Calculated properties

Cs8Te (I4/m) by r2SCAN meta-GGA -> volume 101.9 Å³ per atom
tribarium tungstate (C2/c, no. 15) by r²SCAN+U -> volume 16.3 Å³ per atom
Fe₈Co₇Ni (Pm3̄m, no. 221) by r2SCAN meta-GGA -> volume 11.4 Å³ per atom
Ta₂Nb₂C₃S₂ (P3̄m1, no. 164) by r²SCAN+rVV10 -> volume 13.6 Å³ per atom